Simulation summary

With MACE-MPA-0 (machine-learned potential), we obtain for Ru$_{2}$CoNi$_{4}$ [Imm2] a lowest optical phonon at the zone centre (negative if imaginary) of 84.70 cm⁻¹.
With DFT-PBEsol, we obtain for GdLa$_{3}$O [P4/mmm] a formation energy of -1.18 eV/atom.
Calculations on SnPt2STe4Se [Cm] (+1.5% shear strain between [001] and [010]) with HISS yield a calculated band gap of 0.00 eV.
With optB86b-vdW, we obtain for Pb$_{2}$ZnSnS$_{4}$ [R$\bar{3}$m] (lattice parameters set to Pb$_{2}$CdSnS$_{4}$ values) a calculated smallest direct gap of 0.282 eV.
Calculations on Ba$_{4}$PtAu [C2/m] with DFT-PBEsol yield a calculated band gap of 0.00 eV.
With r2SCAN+rVV10, we obtain for Ge5Te6 [R-3m] (+1% biaxial strain in the (0001) plane) a lattice constant a of 4.120 Å, a lattice constant c of 61.01 Å, a density of 6.269 g/cm³, a mean distance to the nearest neighbour of 2.845 Å, a shortest distance from Te to its first shell of neighbours of 2.792 Å and a longest distance from Te to its first shell of neighbours of 3.164 Å.
With PET-OMat-S (machine-learned potential), we obtain for La$_{4}$Pt$_{3}$Au [Pmm2] a volume of 26.1 Å³/atom.
With DFT-HSE06, we obtain for MnFe$_{2}$PtPd$_{2}$ [P4mm] a density of states within about 0.4 eV of the Fermi level of 0.377 states/eV per atom and a largest spin moment on one atom of 4.308 μB.